Calculated properties

compound, space group, system, method, surface energy σ [J/m^2]
ZnCd₂SeTe₂, "I4̄m2, tetragonal", "(100) surface plane, 8.8 Å thin film", HSE06, 0.3
NbAu₂ intermetallic, "I4/mmm, tetragonal", "(001) surface plane, 12.1 Å thin film", rVV10+SOC, 1.3